DFT results

* rhombohedral ordered ScSe0.5Te0.5 [R-3m, #166]: LDA Θ_D (elastic) 329.4 K
* cubic hafnium zirconium oxide (HfZr3O) [Pm-3m, #221]: r2SCAN EPC constant λ 0.431, electron MFP at 300 K 5.319 nm
* cubic ordered VCoSi0.25Ge0.75 [P-43m, #215], under an applied pressure of 4 GPa: r2SCAN average volume per atom 13.2 A^3/atom
* Pb3SnS4 [Amm2], +1.6% biaxial strain in the (001) plane: rVV10 strain-induced change in total energy 5.023 meV/atom, mean in-plane normal stress in the tension-positive convention 1.834 GPa